Computed values

crystal  space group  system  functional  remark  result
α-quartz SiO2  P3221  N on O's site next to interstitial Li, charge 0, atom: Si with 1 N at 1.63 Å, 3 O at 1.63 to 1.69 Å and 1 Li at 2.52 Å, 1.6 Å from the defect  PBEsol ΔSCF on r2SCAN geometries  such values missed their lab check; the frozen core may make Si's shifts 10 to 20% too large  Si 2p core-level shift (CLS) referenced to the ideal bulk crystal -1.06 eV
amorphous In-Ga-Zn-O (In:Ga:Zn = 2:1:1)  -  O atom (bonded to 2 In and 1 Ga; 3.74 Å from the defect) at interstitial H (charge -1; as H on metal; nearest metals In at 1.8 Å, In at 1.9 Å, Ga at 2.8 Å, In at 3.4 Å and Ga at 3.5 Å)  r2SCAN  such values missed their lab check; a learned potential made the glass; usually not the lowest form at this charge  ¹⁷O quadrupolar coupling constant C_Q 4.42 MHz; EFG asymmetry parameter η 0.24
β-Si3N4  -  H-Ge pair (H_{i}–Ge_{Si}), charge 0, spin 1/2, about Cs symmetry, nucleus: Ge with 3 N at 1.85 to 1.88 Å, part of the defect and with the most spin  PBEsol on HSE06 geometries  this charge is never the stable one; the isotropic part lacks core polarization  ⁷³Ge Fermi contact hyperfine interaction -527 MHz; ⁷³Ge anisotropic hf coupling A_aniso (A∥ = A_iso + 2A_aniso) -18.4 MHz
bixbyite In2O3  #206  Mg-F pair (Mg_{In}–F_{O}), q = +1, S = 1/2, 6-fold coordinated In site with a mean O–In distance of 2.18 Å, approximate C1 symmetry  DD-PBE0 on HSE06 geometries  -  spin population summed over all F atoms 0.00 electrons; spin population summed over all In atoms -0.03 electrons; spin population summed over all Mg atoms 0.00 electrons; spin population summed over all O atoms 1.03 electrons
polar orthorhombic (Pca21) ZrO2  -  (001) film at +2% biaxial strain, uniform polarization reversal with the polar and spacer layers swapping roles  r2SCAN+rVV10  -  saddle-point volume per cation site 34.99 Å³; computed Eg (at the transition state) 4.68 eV
pristine Si(001)(2×1)  -  band of the antisymmetric Si-Cl stretch of Cl bonded to Si (one mode per cell) at the reacting site after the step SiCl2(g) → SiCl2* (at the two atoms of one dimer (bare Si and bare Si)), A_cell = 2.4 nm²  r2SCAN+rVV10  the product may have lower forms  mean bond length ⟨r⟩ of the stretching bonds 2.046 angstrom; axial component of the bond's Cartesian interatomic force constant 15.1 eV/Å²
Ge_Te in free-standing monolayer 2H-MoTe2  -  -  rev-vdW-DF2  not checked against measurements  formation energy when neutral (from diamond-structure Ge and solid Te) 1.47 eV
hydroxylated monoclinic HfO2(001), with 7.6 bridging OH per nm²  -  band of the O-H stretch of hydrogen-bonded OH bonded to two Hf (the higher in wavenumber of 2 such; one mode per cell) at the reacting site after the step O-H* + SiMe3(NMe2) → O-SiMe3* + HNMe2, 1.1 nm² cell  rev-vdW-DF2  not checked against measurements; the product may have lower forms  infrared intensity per cell for polarization perpendicular to the surface 1.2 km/mol